We ran HSE06 on r2SCAN+rVV10 geometries on 4-layer WS2 with AbA CaC AcA CbC stacking (sites lettered from the bottom, anions in capitals) (remark: not checked against measurements) and found that its VBM at Γ relative to the vacuum level above is -5.596 eV, its projected weight of the highest-energy valence band state on layer 1 from the bottom is 12 %, its projected weight of the highest-energy valence band state on layer 2 from the bottom is 38 %, its projected weight of the highest-energy valence band state on layer 3 from the bottom is 38 %, its projected weight of the highest-energy valence band state on layer 4 from the bottom is 12 % and its CBM energy at the K point referenced to the top-surface vacuum level is -3.851 eV.
We ran optB86b-vdW on a 4-layer stack of MoS2 in AbA BcB CbC BcB stacking (sites lettered from the bottom, anions in capitals) (remark: not checked against measurements) and found that its valence band maximum with respect to the top-surface vacuum level is -5.544 eV and its E_CBM w.r.t. the vacuum above the top surface is -4.526 eV.
We ran LDA on an anti-aligned PtSe2 bilayer in the AbC AcB registry (at -4% biaxial strain, sites lettered from the bottom, anions in capitals) (remark: not checked against measurements) and found that its valence band maximum with respect to the top-surface vacuum level is -5.149 eV and its E_CBM w.r.t. the vacuum above the top surface is -4.703 eV.
When monolayer CdBr2 on monolayer InSe (parallel, AbbA CaB stacking) (sites lettered from the bottom, anions in capitals, strained to a common lattice) is calculated with r2SCAN+rVV10 (remark: not checked against measurements), the valence band edge vs. the vacuum level above the top surface (at 0.26 of the way along Γ→K) is -6.175 eV, the projected weight of the highest-energy valence band state on layer 1 from the bottom is 95 %, the projected weight of the highest-energy valence band state on layer 2 from the bottom is 5 %, the vacuum-aligned CBM at the Gamma point (top-side vacuum reference) is -4.181 eV, the CBM weight on layer 1 from the bottom is 81 % and the CBM weight on layer 2 from the bottom is 19 %.
We ran LDA on single-layer ZrS2 capped with an oppositely oriented PtSe2 monolayer in the AbC BaC arrangement (sites lettered from the bottom, anions in capitals, strained to a common lattice) (remark: not checked against measurements) and found that its valence band maximum with respect to the top-surface vacuum level is -5.811 eV and its E_CBM w.r.t. the vacuum above the top surface is -5.625 eV.
When single-layer HfS2 stacked on polar single-layer CuInP2S6 (√3×√3 on 1×1 cells, rotated by 30°, the polar layer strained to fit, the polar layer's dipole towards HfS2, which lies on its side with the Cu) is calculated with HSE06 on r2SCAN+rVV10 geometries (remark: not checked against measurements), the valence band maximum relative to the vacuum above (at K in the supercell's folded zone) is -6.568 eV, the projected weight of the highest-energy valence band state on layer 1 from the bottom is 100 %, the projected weight of the highest-energy valence band state on layer 2 from the bottom is 0.00 %, the conduction band minimum relative to the vacuum above (at M in the supercell's folded zone) is -4.939 eV, the CBM weight on layer 1 from the bottom is 1 % and the CBM weight on layer 2 from the bottom is 99 %.
We ran HSE06 on r2SCAN+rVV10 geometries on a 4-layer stack of BN in Ab Ba Ab Ba stacking (sites lettered from the bottom, anions in capitals) (remark: not checked against measurements) and found that its valence band edge vs. the vacuum level above the top surface (at 0.93 of the way along Γ→K) is -6.613 eV, its projected weight of the highest-energy valence band state on layer 1 from the bottom is 18 %, its projected weight of the highest-energy valence band state on layer 2 from the bottom is 32 %, its projected weight of the highest-energy valence band state on layer 3 from the bottom is 32 %, its projected weight of the highest-energy valence band state on layer 4 from the bottom is 18 % and its E_CBM(M) − E_vac (top side) is -1.002 eV.
When an antiparallel bilayer of Bi2Se3 on InSe in AbbA CbAcB stacking (sites lettered from the bottom, anions in capitals, strained to a common lattice) is calculated with LDA (remark: not checked against measurements), the valence band maximum with respect to the top-surface vacuum level is -5.673 eV and the E_CBM w.r.t. the vacuum above the top surface is -5.091 eV.
We ran r2SCAN on a single layer of SnS-type SnTe (at +1% biaxial strain, relaxed from a polar start) (remark: not checked against measurements) and found that its valence band maximum with respect to the top-surface vacuum level is -4.434 eV and its E_CBM w.r.t. the vacuum above the top surface is -3.325 eV.
When a bilayer of MoSSe (S-Mo-Se from the bottom) in AbA BaB stacking (sites lettered from the bottom, anions in capitals) is calculated with rev-vdW-DF2 with spin-orbit coupling (remark: not checked against measurements), the VBM at Γ relative to the vacuum level above is -4.725 eV, the projected weight of the highest-energy valence band state on layer 1 from the bottom is 78 %, the projected weight of the highest-energy valence band state on layer 2 from the bottom is 22 %, the CBM energy at the K point referenced to the top-surface vacuum level is -3.853 eV, the CBM weight on layer 1 from the bottom is 0.00 % and the CBM weight on layer 2 from the bottom is 100 %.
When a bilayer of α-In2Se3-type Ga2S3 (fourfold side down) in AbBcA CbBaC stacking (sites lettered from the bottom, anions in capitals) is calculated with r2SCAN+rVV10 (remark: not checked against measurements), the valence band edge position EV relative to E_vac above the slab (at 0.31 of the path from Γ to M) is -7.158 eV, the projected weight of the highest-energy valence band state on layer 1 from the bottom is 0.00 %, the projected weight of the highest-energy valence band state on layer 2 from the bottom is 100 %, the E_CBM(M) − E_vac (top side) is -6.567 eV, the CBM weight on layer 1 from the bottom is 99 % and the CBM weight on layer 2 from the bottom is 1 %.
When the WSSe/MoSe2 heterobilayer with AbA BcB stacking (top layer S-W-Se from the bottom up) (sites lettered from the bottom, anions in capitals, strained to a common lattice) is calculated with optB86b-vdW (remark: not checked against measurements), the valence band maximum with respect to the top-surface vacuum level is -4.715 eV and the E_CBM w.r.t. the vacuum above the top surface is -3.611 eV.
We ran rev-vdW-DF2 with spin-orbit coupling on the PtSe2/Ga2S3 heterobilayer with polar α-In2Se3-type Ga2S3 (1×1 on 1×1 cells, the polar layer strained to fit, the polar layer's dipole towards PtSe2, which lies on its fourfold side) (remark: not checked against measurements) and found that its valence band edge vs. the vacuum level above the top surface (at 0.25 of the way along Γ→K) is -5.679 eV, its projected weight of the highest-energy valence band state on layer 1 from the bottom is 13 %, its projected weight of the highest-energy valence band state on layer 2 from the bottom is 87 %, its CBM energy vs. the upper vacuum level (at 0.44 of Γ→M) is -4.519 eV, its CBM weight on layer 1 from the bottom is 5 % and its CBM weight on layer 2 from the bottom is 95 %.
We ran rev-vdW-DF2 with spin-orbit coupling on a 0°-aligned WSe2/WSe2 bilayer (bottom layer AbA, top layer BcB) (at -1% biaxial strain, sites lettered from the bottom, anions in capitals) (remark: not checked against measurements) and found that its absolute K-point VBM position (referenced to the vacuum above) is -5.052 eV, its projected weight of the highest-energy valence band state on layer 1 from the bottom is 1 %, its projected weight of the highest-energy valence band state on layer 2 from the bottom is 99 %, its conduction band minimum at 0.55 of the way along Γ–K relative to the top vacuum level is -4.023 eV, its CBM weight on layer 1 from the bottom is 59 % and its CBM weight on layer 2 from the bottom is 41 %.
We ran rev-vdW-DF2 on a bilayer of GaSe-type In2SSe (Se-In-In-S from the bottom) on InSe in AbbA BccB stacking (sites lettered from the bottom, anions in capitals, strained to a common lattice) (remark: not checked against measurements) and found that its valence band maximum with respect to the top-surface vacuum level is -6.127 eV and its E_CBM w.r.t. the vacuum above the top surface is -5.129 eV.
We ran rev-vdW-DF2 with spin-orbit coupling on 1L HfSe2 on 1L ZrSe2 with parallel alignment and AbC-AbC stacking order (sites lettered from the bottom, anions in capitals, strained to a common lattice) (remark: not checked against measurements) and found that its VBM at Γ relative to the vacuum level above is -5.474 eV, its projected weight of the highest-energy valence band state on layer 1 from the bottom is 60 %, its projected weight of the highest-energy valence band state on layer 2 from the bottom is 40 %, its E_CBM(M) − E_vac (top side) is -5.318 eV, its CBM weight on layer 1 from the bottom is 91 % and its CBM weight on layer 2 from the bottom is 9 %.
When a vertical stack of GaSe-type monolayer GaTe (top) and polar monolayer α-In2Se3 (bottom) (1×1 on 1×1 cells, the polar layer strained to fit, the polar layer's dipole towards GaSe-type GaTe, which lies on its fourfold side) is calculated with HSE06 on r2SCAN+rVV10 geometries (remark: not checked against measurements), the valence band edge position EV relative to E_vac above the slab (at 0.30 of the path from Γ to M) is -5.570 eV, the projected weight of the highest-energy valence band state on layer 1 from the bottom is 100 %, the projected weight of the highest-energy valence band state on layer 2 from the bottom is 0.00 %, the vacuum-aligned CBM at the Gamma point (top-side vacuum reference) is -3.952 eV, the CBM weight on layer 1 from the bottom is 80 % and the CBM weight on layer 2 from the bottom is 20 %.
When a bilayer of α-In2Se3-type In2S3 (fourfold side up) on α-In2Se3-type In2S3 (fourfold side down) in AbBcA CaBbC stacking (sites lettered from the bottom, anions in capitals) is calculated with optB86b-vdW (remark: not checked against measurements), the valence band maximum with respect to the top-surface vacuum level is -5.635 eV and the E_CBM w.r.t. the vacuum above the top surface is -4.666 eV.
When an NbOI2-type monolayer of NbOI2 (at -2% biaxial strain, relaxed from a polar start) is calculated with r2SCAN+rVV10 (remark: not checked against measurements; it has no polar well), the VBM at Γ relative to the vacuum level above is -5.446 eV and the vacuum-aligned CBM at the Gamma point (top-side vacuum reference) is -4.485 eV.
When monolayer GaS on a polar monolayer of CuInP2S6 (√3×√3 on 1×1 cells, rotated by 30°, the polar layer strained to fit, the polar layer's dipole towards GaS, which lies on its side with the Cu) is calculated with rev-vdW-DF2 (remark: not checked against measurements), the valence band maximum with respect to the top-surface vacuum level is -6.080 eV and the E_CBM w.r.t. the vacuum above the top surface is -4.592 eV.
We ran r2SCAN+rVV10 on an AbA BaB-stacked van der Waals heterostructure of monolayer WSSe (S-W-Se, S side down) on monolayer WSe2 (sites lettered from the bottom, anions in capitals, strained to a common lattice) (remark: not checked against measurements) and found that its absolute K-point VBM position (referenced to the vacuum above) is -4.662 eV, its projected weight of the highest-energy valence band state on layer 1 from the bottom is 99 %, its projected weight of the highest-energy valence band state on layer 2 from the bottom is 1 %, its CBM energy at the K point referenced to the top-surface vacuum level is -3.644 eV, its CBM weight on layer 1 from the bottom is 0.00 % and its CBM weight on layer 2 from the bottom is 100 %.
When an antiparallel bilayer of WSi2N4 in AbBcBbA CbBaBbC stacking (sites lettered from the bottom, anions in capitals) is calculated with HSE06 on r2SCAN+rVV10 geometries (remark: not checked against measurements), the VBM at Γ relative to the vacuum level above is -5.530 eV, the projected weight of the highest-energy valence band state on layer 1 from the bottom is 50 %, the projected weight of the highest-energy valence band state on layer 2 from the bottom is 50 %, the CBM energy at the K point referenced to the top-surface vacuum level is -2.824 eV, the CBM weight on layer 1 from the bottom is 50 % and the CBM weight on layer 2 from the bottom is 50 %.
When the ZrS2/Ga2Se3 heterobilayer with polar α-In2Se3-type Ga2Se3 (1×1 on 1×1 cells, the polar layer strained to fit, the polar layer's dipole away from ZrS2, which lies on its sixfold side) is calculated with r2SCAN+rVV10 (remark: not checked against measurements), the valence band edge position EV relative to E_vac above the slab (at 0.24 of the path from Γ to M) is -6.177 eV, the projected weight of the highest-energy valence band state on layer 1 from the bottom is 100 %, the projected weight of the highest-energy valence band state on layer 2 from the bottom is 0.00 %, the E_CBM(M) − E_vac (top side) is -5.316 eV, the CBM weight on layer 1 from the bottom is 5 % and the CBM weight on layer 2 from the bottom is 95 %.
We ran optB86b-vdW on a stack of α-In2Se3 (fourfold side up), α-In2Se3 (fourfold side down) and α-In2Se3 (fourfold side down) (bottom to top) in AcBbA BaAcB AbBcA stacking (sites lettered from the bottom, anions in capitals) (remark: not checked against measurements; rough, as the gap is nearly or fully closed) and found that its valence band maximum with respect to the top-surface vacuum level is -6.442 eV and its E_CBM w.r.t. the vacuum above the top surface is -6.519 eV.
We ran HSE06 on r2SCAN+rVV10 geometries on an AbC BcA-stacked parallel PtSe2-on-HfS2 heterobilayer (sites lettered from the bottom, anions in capitals, strained to a common lattice) (remark: not checked against measurements) and found that its VBM at Γ relative to the vacuum level above is -6.014 eV, its projected weight of the highest-energy valence band state on layer 1 from the bottom is 0.00 %, its projected weight of the highest-energy valence band state on layer 2 from the bottom is 100 %, its E_CBM(M) − E_vac (top side) is -4.897 eV, its CBM weight on layer 1 from the bottom is 100 % and its CBM weight on layer 2 from the bottom is 0.00 %.
We ran rev-vdW-DF2 on a 5-layer stack of InSe in AbbA CaaC AbbA CaaC AbbA stacking (sites lettered from the bottom, anions in capitals) (remark: not checked against measurements) and found that its valence band maximum with respect to the top-surface vacuum level is -5.588 eV and its E_CBM w.r.t. the vacuum above the top surface is -5.066 eV.
We ran optB86b-vdW on a stack of α-In2Se3-type Ga2Se3 (fourfold side down), α-In2Se3-type Ga2Se3 (fourfold side up) and α-In2Se3-type Ga2Se3 (fourfold side down) (bottom to top) in AbBcA BaCcB CaAbC stacking (sites lettered from the bottom, anions in capitals) (remark: not checked against measurements) and found that its valence band maximum with respect to the top-surface vacuum level is -6.103 eV and its E_CBM w.r.t. the vacuum above the top surface is -5.456 eV.
When AA-stacked bilayer 1T-HfS2 (sites lettered from the bottom, anions in capitals) is calculated with rev-vdW-DF2 with spin-orbit coupling (remark: not checked against measurements), the VBM at Γ relative to the vacuum level above is -6.418 eV, the projected weight of the highest-energy valence band state on layer 1 from the bottom is 50 %, the projected weight of the highest-energy valence band state on layer 2 from the bottom is 50 %, the E_CBM(M) − E_vac (top side) is -5.386 eV, the CBM weight on layer 1 from the bottom is 50 % and the CBM weight on layer 2 from the bottom is 50 %.
When a one-layer-thick CuInP2S6 sheet with a CuInP2S6-type crystal structure (relaxed from a polar start, dipole pointing up) is calculated with r2SCAN+rVV10 (remark: not checked against measurements; another form is lower than the polar one), the VBM at Γ relative to the vacuum level above is -6.000 eV and the vacuum-aligned CBM at the Gamma point (top-side vacuum reference) is -3.917 eV.
When an anti-aligned SnS2 bilayer in the AbC AcB registry (under a vertical pressure of 8 GPa, sites lettered from the bottom, anions in capitals) is calculated with r2SCAN+rVV10 (remark: not checked against measurements), the valence band edge vs. the vacuum level above the top surface (at 0.38 of the way along Γ→K) is -6.708 eV, the projected weight of the highest-energy valence band state on layer 1 from the bottom is 51 %, the projected weight of the highest-energy valence band state on layer 2 from the bottom is 49 %, the E_CBM(M) − E_vac (top side) is -5.177 eV, the CBM weight on layer 1 from the bottom is 24 % and the CBM weight on layer 2 from the bottom is 76 %.
When a single layer of SnS-type GeS (at -2% strain along the zigzag axis with the other axis held, relaxed from a polar start) is calculated with PBEsol (remark: not checked against measurements), the valence band maximum with respect to the top-surface vacuum level is -4.421 eV and the E_CBM w.r.t. the vacuum above the top surface is -3.419 eV.
When an R-type MoSe2/WSe2 heterobilayer (MoSe2 on top) with AbA CaC stacking (sites lettered from the bottom, anions in capitals, strained to a common lattice) is calculated with r2SCAN+rVV10 (remark: not checked against measurements), the VBM at Γ relative to the vacuum level above is -5.282 eV, the projected weight of the highest-energy valence band state on layer 1 from the bottom is 62 %, the projected weight of the highest-energy valence band state on layer 2 from the bottom is 38 %, the CBM energy at the K point referenced to the top-surface vacuum level is -4.000 eV, the CBM weight on layer 1 from the bottom is 0.00 % and the CBM weight on layer 2 from the bottom is 100 %.